Simulation summary

1. bare Rh(111) substrate, ordered monolayer of the thiol C12H10S (R-SH → RS* + ½ H2, R = biphenyl-4-yl), 4.02 molecules/nm², 2 per cell: rev-vdW-DF2 average number of bonds between adsorbate and surface, N_b 3 per molecule, average S–Rh bond length (molecule–surface) 2.42 Å
2. bare monoclinic ZrO2(-111), ordered monolayer of the amine C6H7N (R-NH2 → RNH2*, R = phenyl), 2.25 molecules per nm², 1 per cell: rev-vdW-DF2 average number of bonds between adsorbate and surface, N_b 1 per molecule, N(molecule)–Zr(surface) bond length 2.45 Å